compound & symmetry & functional & bulk modulus K [GPa] \\
\hline
Na2MnO2 & C2/c & r²SCAN & 67 \\
Ta2NbAu2 & I4/mmm & r²SCAN & 203 \\
CaPtGa & Pnma & r²SCAN & 92 \\
molybdenum(III) fluoride (MoF$_3$) & R$\bar{3}$c & r²SCAN & 22 \\
SnZnAg2TeS3 & Cm & r²SCAN+rVV10 & 58 \\
Tb3AlC & Pm-3m & r²SCAN+rVV10 & 83 \\
MnSn$_4$ & I4/mmm & r²SCAN & 55 \\
SrZn2N2 & P-3m1 & r²SCAN & 122 \\
Zr$_2$Au & I4/mmm & r²SCAN & 128 \\
Sc$_2$CoIr$_5$B$_2$ & P4/mbm & r²SCAN & 249 \\
CuPt$_7$N$_{16}$ & R$\bar{3}$ & r²SCAN & 282 \\
KPd$_6$Se$_2$ & P4/mmm & r²SCAN & 61 \\